| crystal | symmetry | functional | resistivity times mean free path along worst axis [×10⁻¹⁶ Ω m²] |
|---|---|---|---|
| Pd$_2$ZnZr$_3$ | P4/mmm, tetragonal | r2SCAN meta-GGA | 14.0 |